1. α-alumina in R-3c, gallium–hafnium defect pair (GaAl–HfAl), charge +1, atom: O with 2 Al at 1.87 to 1.88 Å, 1 Ga at 2.11 Å and 1 Hf at 2.11 Å, 2.1 Å from the defect: HSE06 ΔSCF on r2SCAN geometries (remark: such values missed their lab check) ΔBE(O 1s) vs. defect-free bulk 0.39 eV
2. hydroxylated m-HfO2(-111) with 2.3 terminal OH, 2.3 bridging OH and 2.3 H2O per nm², C atom (in C4H13N2Si; bonded to 3 H and N; one of 4 alike) of the adsorbed product of the step O-H* + SiH(NMe2)3 → O-SiH(NMe2)2* + HNMe2, surface coverage 0.76 nm⁻²: r2SCAN on r2SCAN+rVV10 geometries (remark: the product may have lower forms) initial-state Bader charge of C (no core hole) 0.27 e, final-state Bader charge of C, including the core-hole charge -0.81 e, core-hole-induced increase in the adsorbate's Bader electron count (overestimates CT) 0.14, full span of initial-state C 1s XPS shifts within the set of like atoms (highest − lowest) 0.56 eV
3. amorphous indium tungsten zinc oxide (In:W:Zn = 3:1:2 in atomic ratio) with interstitial hydrogen: HISS (remark: a learned potential made the glass; not checked against measurements; leaves out levels buried in the valence band) std. dev. over sites of the occupied Kohn-Sham defect eigenvalue, charge -1, hydroxyl adjacent to two trapped electrons 0.41 eV
4. low-density amorphous structure of InGaZnO4 at 5.53 grams per cubic centimetre, O atom (bonded to 1 In, 1 Ga and 2 Zn; 3.31 Å from the defect) at an O vacancy holding two H (charge 0; as two H on metals; the missing O was bonded to 3 In and 1 Ga; nearest metals Ga at 1.9 Å, In at 2.3 Å, In at 2.4 Å, In at 2.8 Å and Zn at 3.3 Å): LAK on r2SCAN geometries (remark: such values missed their lab check; a learned potential made the glass; includes a lasting rearrangement of the glass) ¹⁷O quadrupole coupling C_Q (eQV_zz/h) 3.30 MHz